Computed values

monoclinic Na3WN3 in Cc | DFT (r2SCAN) | mean Bader basin volume (Na) 9.3 Å³ | mean Bader basin volume (W) 13.2 Å³ | mean Bader basin volume (N) 21.7 Å³
Rb2CaSi4O10 in P-1 | DFT (r2SCAN) | mean Bader basin volume (Rb) 27.3 Å³ | mean Bader basin volume (Ca) 13.2 Å³ | mean Bader basin volume (Si) 2.8 Å³ | mean Bader basin volume (O) 18.6 Å³
monoclinic Co(VO)2(PO4)2 in P2_1/c | r²SCAN+U | mean Bader basin volume (Co) 9.3 Å³ | mean Bader basin volume (V) 7.2 Å³ | mean Bader basin volume (P) 2.8 Å³ | mean Bader basin volume (O) 14.2 Å³
hexagonal Y3FeAlS7 in P6_3 | DFT (r2SCAN) | mean Bader basin volume (Y) 14.5 Å³ | mean Bader basin volume (Fe) 10.6 Å³ | mean Bader basin volume (Al) 4.9 Å³ | mean Bader basin volume (S) 26.7 Å³
MnFeCrO4 in P4122 | r²SCAN+U | mean Bader basin volume (Mn) 11.7 Å³ | mean Bader basin volume (Fe) 7.7 Å³ | mean Bader basin volume (Cr) 7.7 Å³ | mean Bader basin volume (O) 12.4 Å³
tetragonal VRh4Zn2Sn in P4/mmm | DFT (r2SCAN) | mean Bader basin volume (V) 9.7 Å³ | mean Bader basin volume (Rh) 17.0 Å³ | mean Bader basin volume (Zn) 10.9 Å³ | mean Bader basin volume (Sn) 14.4 Å³
cubic HfRh3B in Pm-3m | DFT (r2SCAN) | mean Bader basin volume (Hf) 13.0 Å³ | mean Bader basin volume (Rh) 16.6 Å³ | mean Bader basin volume (B) 5.9 Å³
hexagonal LaAg2Sn in P6_3/mmc | DFT (r2SCAN) | mean Bader basin volume (La) 22.8 Å³ | mean Bader basin volume (Ag) 22.6 Å³ | mean Bader basin volume (Sn) 28.6 Å³
kojonenite (Pd7SnTe2) | DFT (r2SCAN) | mean Bader basin volume (Pd) 17.9 Å³ | mean Bader basin volume (Sn) 16.1 Å³ | mean Bader basin volume (Te) 21.1 Å³
orthorhombic Ti6VBi in Amm2 | DFT (r2SCAN) | mean Bader basin volume (Ti) 15.5 Å³ | mean Bader basin volume (V) 21.0 Å³ | mean Bader basin volume (Bi) 30.2 Å³
tetragonal CaZnIn3 in I4mm | DFT (r2SCAN) | mean Bader basin volume (Ca) 16.5 Å³ | mean Bader basin volume (Zn) 21.7 Å³ | mean Bader basin volume (In) 28.5 Å³
VMoP in Pnma | DFT (r2SCAN) | mean Bader basin volume (V) 9.7 Å³ | mean Bader basin volume (Mo) 14.4 Å³ | mean Bader basin volume (P) 15.5 Å³
Mg2RhGa3 in C2/c | DFT (r2SCAN) | mean Bader basin volume (Mg) 6.2 Å³ | mean Bader basin volume (Rh) 28.3 Å³ | mean Bader basin volume (Ga) 19.9 Å³
tetragonal Mg2InBi2 in P4/mbm | r²SCAN+rVV10 | mean Bader basin volume (Mg) 8.2 Å³ | mean Bader basin volume (In) 30.7 Å³ | mean Bader basin volume (Bi) 43.8 Å³
monoclinic BaPdScTe3 in P2_1/m | r²SCAN+rVV10 | mean Bader basin volume (Ba) 28.0 Å³ | mean Bader basin volume (Pd) 20.4 Å³ | mean Bader basin volume (Sc) 11.9 Å³ | mean Bader basin volume (Te) 40.7 Å³
V4GaC2Sb in P-6m2 | DFT (r2SCAN) | mean Bader basin volume (V) 9.5 Å³ | mean Bader basin volume (Ga) 19.1 Å³ | mean Bader basin volume (C) 11.3 Å³ | mean Bader basin volume (Sb) 22.2 Å³
tetragonal CrRh2Zn in P4/mmm | DFT (r2SCAN) | mean Bader basin volume (Cr) 9.7 Å³ | mean Bader basin volume (Rh) 16.7 Å³ | mean Bader basin volume (Zn) 10.7 Å³
tetragonal ScNb2Rh9 in P4/mmm | DFT (r2SCAN) | mean Bader basin volume (Sc) 9.3 Å³ | mean Bader basin volume (Nb) 11.8 Å³ | mean Bader basin volume (Rh) 15.8 Å³
Fr2Cd2Te2S in C2/m | r²SCAN+rVV10 | mean Bader basin volume (Fr) 44.4 Å³ | mean Bader basin volume (Cd) 22.6 Å³ | mean Bader basin volume (Te) 48.7 Å³ | mean Bader basin volume (S) 33.1 Å³
Mg3PN in P21/m | DFT (r2SCAN) | mean Bader basin volume (Mg) 6.3 Å³ | mean Bader basin volume (P) 42.4 Å³ | mean Bader basin volume (N) 27.8 Å³
orthorhombic CsRbAgCl4 in Cmcm | r²SCAN+rVV10 | mean Bader basin volume (Cs) 36.5 Å³ | mean Bader basin volume (Rb) 29.0 Å³ | mean Bader basin volume (Ag) 15.6 Å³ | mean Bader basin volume (Cl) 31.2 Å³
orthorhombic Ta4CoC2 in Cmcm | DFT (r2SCAN) | mean Bader basin volume (Ta) 13.4 Å³ | mean Bader basin volume (Co) 16.1 Å³ | mean Bader basin volume (C) 11.5 Å³
triclinic Ag3Mn(PO4)2 in P-1 | r²SCAN+U | mean Bader basin volume (Ag) 17.8 Å³ | mean Bader basin volume (Mn) 8.0 Å³ | mean Bader basin volume (P) 2.7 Å³ | mean Bader basin volume (O) 12.9 Å³
trigonal SrCu2Te2 in P-3m1 | r²SCAN+rVV10 | mean Bader basin volume (Sr) 19.4 Å³ | mean Bader basin volume (Cu) 16.6 Å³ | mean Bader basin volume (Te) 36.3 Å³